First-principles data

| Crystal | Symmetry | Functional | Result |
|---|---|---|---|
| CuAlBr4 (cuprous aluminum tetrabromide) | P-42c | DFT (r2SCAN) | orientation-averaged dn/dp 54.84 10⁻³ per GPa; maximum stress-optic coefficient 38.28 per TPa; highest AO figure of merit for longitudinal acoustic waves 54.05 10⁻¹⁵ s³/kg; maximum Brillouin figure of merit n⁷p²/(ρv) 509.7 10⁻⁹ m² s/kg |
| Hf3GeO8 | P-43m | r2SCAN+rVV10 | orientation-averaged dn/dp -0.50 10⁻³ per GPa; maximum stress-optic coefficient 1.18 per TPa; highest AO figure of merit for longitudinal acoustic waves 0.15 10⁻¹⁵ s³/kg; maximum Brillouin figure of merit n⁷p²/(ρv) 6.1 10⁻⁹ m² s/kg |
| BiCu3S3 | P212121 | DFT (r2SCAN) | orientation-averaged dn/dp 72.80 10⁻³ per GPa; highest AO figure of merit for longitudinal acoustic waves 1069.04 10⁻¹⁵ s³/kg; maximum Brillouin figure of merit n⁷p²/(ρv) 6540.6 10⁻⁹ m² s/kg |
| titanite (calcium titanosilicate) | C2/c | r2SCAN+rVV10 | orientation-averaged dn/dp 0.71 10⁻³ per GPa; maximum stress-optic coefficient 8.20 per TPa; highest AO figure of merit for longitudinal acoustic waves 0.35 10⁻¹⁵ s³/kg; maximum Brillouin figure of merit n⁷p²/(ρv) 71.1 10⁻⁹ m² s/kg |
| BeInGaSe4 | I-4 | DFT (r2SCAN) | orientation-averaged dn/dp 12.12 10⁻³ per GPa; maximum stress-optic coefficient 23.4 per TPa; highest AO figure of merit for longitudinal acoustic waves 16.71 10⁻¹⁵ s³/kg; maximum Brillouin figure of merit n⁷p²/(ρv) 491.6 10⁻⁹ m² s/kg |
| triclinic CaGe2O5 | - | r2SCAN+rVV10 | orientation-averaged dn/dp -0.05 10⁻³ per GPa; maximum stress-optic coefficient 6.65 per TPa; highest AO figure of merit for longitudinal acoustic waves 0.67 10⁻¹⁵ s³/kg; maximum Brillouin figure of merit n⁷p²/(ρv) 11.6 10⁻⁹ m² s/kg |
| NaGeTaO5 | C2/c | DFT (r2SCAN) | orientation-averaged dn/dp 3.07 10⁻³ per GPa; maximum stress-optic coefficient 10.28 per TPa; highest AO figure of merit for longitudinal acoustic waves 3.30 10⁻¹⁵ s³/kg; maximum Brillouin figure of merit n⁷p²/(ρv) 106.8 10⁻⁹ m² s/kg |
| Mg3ZnO4 | I4/mmm | r2SCAN+rVV10 | orientation-averaged dn/dp -1.90 10⁻³ per GPa; maximum stress-optic coefficient 2.50 per TPa; highest AO figure of merit for longitudinal acoustic waves 0.79 10⁻¹⁵ s³/kg; maximum Brillouin figure of merit n⁷p²/(ρv) 10.4 10⁻⁹ m² s/kg |
| Zn5Se4S | I-4 | r2SCAN+rVV10 | orientation-averaged dn/dp -2.04 10⁻³ per GPa; maximum stress-optic coefficient 21.3 per TPa; highest AO figure of merit for longitudinal acoustic waves 4.80 10⁻¹⁵ s³/kg; maximum Brillouin figure of merit n⁷p²/(ρv) 31.6 10⁻⁹ m² s/kg |
| LiBe2GaSe4 | I-42m | r2SCAN+rVV10 | orientation-averaged dn/dp 3.16 10⁻³ per GPa; maximum stress-optic coefficient 15.15 per TPa; highest AO figure of merit for longitudinal acoustic waves 3.44 10⁻¹⁵ s³/kg; maximum Brillouin figure of merit n⁷p²/(ρv) 94.0 10⁻⁹ m² s/kg |
| Dy2Se2S | Pnma | r2SCAN+rVV10 | orientation-averaged dn/dp 14.96 10⁻³ per GPa; maximum stress-optic coefficient 10.27 per TPa; highest AO figure of merit for longitudinal acoustic waves 17.68 10⁻¹⁵ s³/kg; maximum Brillouin figure of merit n⁷p²/(ρv) 751.3 10⁻⁹ m² s/kg |
| Ruddlesden-Popper Ba2ZrO4 | - | DFT (r2SCAN) | orientation-averaged dn/dp 2.03 10⁻³ per GPa; maximum stress-optic coefficient 5.16 per TPa; highest AO figure of merit for longitudinal acoustic waves 2.03 10⁻¹⁵ s³/kg; maximum Brillouin figure of merit n⁷p²/(ρv) 48.6 10⁻⁹ m² s/kg |
| Mg2Cd2Te3Se | P-4m2 | r2SCAN+rVV10 | orientation-averaged dn/dp -0.04 10⁻³ per GPa; maximum stress-optic coefficient 34.5 per TPa; highest AO figure of merit for longitudinal acoustic waves 6.12 10⁻¹⁵ s³/kg; maximum Brillouin figure of merit n⁷p²/(ρv) 45.3 10⁻⁹ m² s/kg |
| NaInSi2O6 clinopyroxene | - | r2SCAN+rVV10 | orientation-averaged dn/dp 1.14 10⁻³ per GPa; maximum stress-optic coefficient 4.70 per TPa; highest AO figure of merit for longitudinal acoustic waves 0.45 10⁻¹⁵ s³/kg; maximum Brillouin figure of merit n⁷p²/(ρv) 28.7 10⁻⁹ m² s/kg |
| Cu2CdSiTe2Se2 | C2 | r2SCAN+rVV10 | orientation-averaged dn/dp -11.20 10⁻³ per GPa; maximum stress-optic coefficient 55.2 per TPa; highest AO figure of merit for longitudinal acoustic waves 38.43 10⁻¹⁵ s³/kg; maximum Brillouin figure of merit n⁷p²/(ρv) 181.2 10⁻⁹ m² s/kg |